First-principles data

Formula & Symmetry & Case & Method & Remark & Result \\
\hline
Mg+W co-substituted GaN in the zinc blende structure (cation site fractions: Mg 6.25%, W 2.08%) & - & stress-free, one quasi-random Ga44Mg3WN48 cell & LDA & not checked against measurements & a-axis lattice constant 4.476 angstrom \\
H-terminated Si$_{0.5}$Ge$_{0.5}$(100)-(2×1) with one H per dimer atom & - & etch step (*Ge)2(*GeH)SiH + H2O2(g) → (*Ge)(*GeH)SiH(OH) + *Ge(OH) (H2O2 breaking the Si-Ge back bond), at the Si that starts bonded to H at 1.49, Ge at 2.38, Ge at 2.39 and Ge at 2.45 Å, whose 2.39 Å bond breaks, 1.22 nm² cell & r2SCAN+rVV10 & one random arrangement of the alloy & Δμ per cell along the outward normal (final minus initial surface, any gaseous product removed) 0.06 e Å \\
monoclinic HfO$_2$ & - & niobium at the hafnium position paired with barium at the hafnium position, in its lowest form at each charge & r2SCAN & the pair may not be bound; the supercell may bias an open shell's anisotropy; not checked against measurements & lowest principal value of the defect elastic dipole, q = -3, Fermi energy at the valence-band maximum (expansion positive) 18.7 eV; intermediate principal value of the elastic dipole tensor (positive = expansive) for charge state -3, Fermi level at the VBM 27.5 eV; largest principal value of the elastic dipole tensor in charge state -3 with the Fermi level at the VBM (positive for lattice expansion) 40.9 eV \\
one F atom on free-standing monolayer h-BN with a vacancy cluster of one N and its three nearest neighbours & - & - & r2SCAN+rVV10 & barely checked against measurements; a lower site may be missing & binding energy at the most stable site (relative to the free atom, positive if bound) 3.62 eV; adsorption energy referenced to ½ F$_2$, at the deepest site -2.78 eV; ΔE$_{trap}$ at the deepest site (relative to a pristine-sheet adatom, negative if trapped) -1.99 eV \\
the reaction H2* → 2 H* on Al-terminated γ-TiAl(110) precovered with 4.4 N(CH3)2 per nm² & - & 1.37 nm² cell & optB88-vdW//rev-vdW-DF2 & the same calculation in rev-vdW-DF2 missed its lab check on clean surfaces' barriers; the saddle is mainly another motion than the bond's breaking; it binds differently on the clean surface & E$_{TS}$(covered) − E$_{TS}$(clean), both relative to the gas phase -0.36 eV \\
adsorbed HCO on Me-amd-precovered (2.5 nm⁻²) Rh(111) & - & 1.57 nm² cell, Me-amd: N,N'-dimethylacetamidinate & rev-vdW-DF2 & this method missed its lab check on clean surfaces & formation energy w.r.t. CH$_4$(g) + H$_2$O(g) + H$_2$(g) 1.08 eV \\
monolayer puckered GeS (free-standing) containing Si_Ge & - & - & HSE06 & the defect holds the carrier little better than the perfect sheet does; one charge is never the lowest in HSE06 (negative U); such values missed their lab check & acceptor level (0/1-) above E$_v$ 2.56 eV; acceptor level (0/1-) below E$_c$ -0.10 eV; (0/-1) charge transition level relative to the vacuum level -3.04 eV \\
V$_2$N & #162 & oxygen interstitial migration, in the fastest direction, within the (001) plane, under 1 bar of O2, as if the solution stayed dilute and no compound formed & r2SCAN+rVV10 + harmonic transition-state theory on rescaled r2SCAN geometries and vibrations & not checked against measurements; one saddle of the network is mostly a move of host atoms, with an assumed prefactor; beyond the dilute limit, so only a formal value & log10 P (permeability in atoms/m/s, T = 100 °C) 29.6; log10 P (permeability in atoms/m/s, T = 400 °C) 24.1; log10 P (permeability in atoms/m/s, T = 800 °C) 21.6 \\
O transfer to the surface (MoO$_2$Br$_2$* → MoOBr$_2$* + O*) on the Si-terminated (112) slab of tetragonal MoSi$_2$ with a preadsorbed I layer of 5.6 atoms nm⁻² & - & 1.24 nm² cell & r2SCAN+rVV10//rev-vdW-DF2 & the same calculation in rev-vdW-DF2 missed its lab check on clean surfaces' barriers; the surface itself rearranges; the layer rearranges into a higher form than its reference, and a lower one may exist; the barrier may be too high, as the path starts above the reactants' lowest state; the search may have missed a lower arrangement of the layer & activation barrier relative to the adsorbed reactant 1.24 eV \\
perovskite SrTiO$_3$ with 4 Sr replaced by Pb in a supercell of 8 formula units & - & one quasi-random cell, stress-free, space group P42mc & PBEsol & not checked against measurements & lowest zone-centre optical mode frequency (40-atom cell, LO–TO splitting neglected) 53 1/cm; frequency of the hardest optical Γ mode in the 40-atom cell with no LO-TO correction 814 1/cm \\
Ir(111), with a quarter layer of O in fcc hollows (2×2) & - & band of the bend of CH bonded to two C and Ru (mixed with the skeletal bend at CH bonded to two C and Ru; the 6th highest in wavenumber of 7 such; 11 modes per cell) at the reacting site after the step RuCp2 → C10H9Ru* + H* (RuCp2 dissociates at a C-H bond of a ring), 1.0 nm² cell & r2SCAN+rVV10 & the product may have lower forms & contribution of the assigned motion to the band 79 % \\
hydroxylated anatase TiO2(001), with 4.7 terminal OH per nm² & - & reaction O-Ti(NMe2)3* → O-Ti(NMe2)(NMeCH2)* + HNMe2 (hydrogen transfer between ligands; following O-H* + Ti(NMe2)4 → O-Ti(NMe2)3* + HNMe2; the grafted Ti is bonded to one O of the surface), 1.28 nm² cell & r2SCAN+rVV10 & not checked against measurements; the starting surface has a lower form & E$_a$ 1.62 eV; ΔE‡_rev (adsorbed products) 0.61 eV \\
α-cristobalite SiO2(101) with 4.9 single silanols per nm² & - & reaction O-H* + SiH3(NsBu2) → O-SiH2(NsBu2)* + H2 (first ligand exchange; NsBu2 = di-sec-butylamido), 1.63 nm² cell & rev-vdW-DF2//r2SCAN+rVV10 & not checked against measurements & initial-state adsorption energy ΔE$_{ads}$ (negative if energetically favourable) -0.69 eV; reaction energy from separated reactants to separated products -1.43 eV; ΔE$_{rxn}$ (separated reactants → separated products, best site found) -1.56 eV; energy of reaction with all products still adsorbed, relative to the isolated reactants -1.51 eV; E$_{des}$ of the gas-phase product 0.09 eV \\
ordered Ga$_{0.25}$Al$_{0.75}$P & #215 & vanadium at the gallium position, an ordered alloy & DD-RSH-CAM & this method missed its lab check & most positive stable charge 0.00 e; lowest stable charge state -1 e \\
amorphous phase of In-Ga-Zn-O with 1:1:4 cation stoichiometry & - & Zn atom (bonded to 5 O at 1.95 to 2.32 Å), defect-free, quenched sample 5 & r2SCAN & such values missed their lab check; a learned potential made the glass & ⁶⁷Zn quadrupole coupling constant (C_Q) -20.9 MHz; EFG asymmetry parameter η 0.62 \\
reaction Ru(acac)2(CO)2(g) + 25/3 O3(g) → Ru(s) + 12 CO2(g) + 7 H2O(g) & - & acac: acetylacetonate & RPBE//rev-vdW-DF2 & this method missed its lab check, putting depositions too far uphill & reaction energy from total electronic energies -63.59 eV; Gibbs free energy of reaction at 200 °C and 1 bar partial pressure of each gas -69.69 eV; Gibbs free energy of reaction at 300 °C and 1 bar partial pressure of each gas -71.00 eV; Gibbs free energy of reaction at 400 °C and 1 bar partial pressure of each gas -72.29 eV \\
interstitial C at the coincidence interface of Si-terminated CoSi2(111) with two sheets of graphene & - & one solute atom per 1.10 nm², matched at 3:7 surface cells, rotated by 10.9°, graphene strained by 0.1% and 0.1% & r2SCAN+rVV10 & the same calculation in r2SCAN missed its lab check; an idealized interface, with no sites tried inside the graphene; it's nearly two separate defects in one place; on the faces it's nearly two separate defects & change in the ideal work of adhesion per unit area, solute on the graphene fracture surface 0.77 J/m² \\
the aqueous oxidation of the Si-H bond of SiH(SiH3)2-H (a cluster model of silicon) by HOCl & - & 3 further explicit waters, etchant at 1 mol/L, one-step oxidation & LC-ωPBE-D3(BJ)/SMD//B3LYP-D4 & this method missed its lab check; only the oxidant's O transfer was searched, and its Cl transfer may be much faster & log₁₀(k$_{TST}$/s⁻¹) per bond (25 °C, [etchant] = 1 M) -15.6 \\
the gas-phase dissociative ionization e⁻ + CrO2(NEtMe)2 → CrO(NEtMe)2⁺ + O + 2 e⁻ & - & - & B2GP-PLYP-D3(BJ)//ωB97X-D3(BJ) & not checked against measurements; the double hybrid and the other functionals disagree & thermodynamic energy threshold E$_{thr}$ at 0 K 14.36 eV \\
IrSi & #62 & gallium in an interstitial position & RPBE on r2SCAN geometries & not checked against measurements; it pushes an atom of Si off its site & Ga defect formation energy (reference: elemental bulk Ga) 1.94 eV \\
aqueous Zr–N bond cleavage by H2O in ZrF$_3$-NHZr(OH)$_3$ (oxidized Zr nitride surface cluster) & - & 3 further explicit waters, in pure water, hydrolysis & ωB97M-V/SMD//B3LYP-D4 & this method missed its lab check; the metal has fewer neighbors than in many solids, so may react far more easily than its film; the metal may hold too few waters; ωB97M-V's barriers on metals are below measured ones; forms with a further bridge, which can be much lower, were left out & Gibbs energy of activation at 25 °C taken as the largest increase from the reactants or any preceding minimum 58.3 kJ mol⁻¹; base-10 logarithm of the per-bond Eyring rate (s⁻¹) in neat water at 25 °C 2.6 \\
amorphous Ga-Zn-O with Ga:Zn = 1:2 & - & O atom (bonded to 2 Ga and 1 Zn; to 3 Ga without the defect; 1.59 Å from the defect) at an O vacancy (charge +2; the missing O was bonded to 1 Ga and 2 Zn; nearest metals Zn at 2.0 Å, Ga at 2.0 Å, Zn at 2.2 Å, Ga at 3.2 Å and Zn at 3.2 Å) & LAK on r2SCAN geometries & such values missed their lab check; a learned potential made the glass; includes a lasting rearrangement of the glass & oxygen-17 quadrupolar coupling C_Q 5.55 MHz \\
the gas-phase silylation Nb(N(CH3)2)5 + Si2H6 → Nb(N(CH3)2)4(SiH3) + SiH3N(CH3)2 & - & - & transition-state theory with Eckart tunneling on ωB97M-V//ωB97X-D3(BJ) & not checked against measurements & log₁₀ reaction probability per collision (100 °C, high-pressure limit) -22.9; log₁₀ reaction probability per collision (200 °C, high-pressure limit) -19.7; log₁₀ reaction probability per collision (300 °C, high-pressure limit) -17.6; log₁₀ reaction probability per collision (400 °C, high-pressure limit) -16.1 \\
hydroxylated rutile SnO2(110), with 4.7 terminal OH and 4.7 bridging OH per nm² & - & reaction O-H* + In(acac)3 → O-In(acac)2* + Hacac (first ligand exchange), 1.29 nm² cell & r2SCAN+rVV10 & not checked against measurements; sensitive to the slab's thickness & binding energy before reaction (negative if bound) -1.52 eV; reaction energy from separated reactants to separated products -0.61 eV; reaction energy ΔE, separated reactants → separated products, at the most favorable site found -0.88 eV; E(adsorbed products) − E(separated reactants), before desorption -1.40 eV; desorption energy of the gas-phase product 0.79 eV \\